DFT results

compound & space group & case & method & nearest-neighbour Pt–N distance, charge state +3 [Å] & displacement of Pt from the lattice site in charge state +3 [Å] & nearest-neighbour Pt–N distance, charge state +2 [Å] & displacement of Pt from the lattice site in charge state +2 [Å] & nearest-neighbour Pt–N distance, charge state +1 [Å] & displacement of Pt from the lattice site in charge state +1 [Å] \\
\hline
InAl7N8 & Cm & Pt on In's site, an ordered alloy & DD-RSH-CAM & 1.89 & 0.09 & 1.95 & 0.12 & 1.98 & 0.05 \\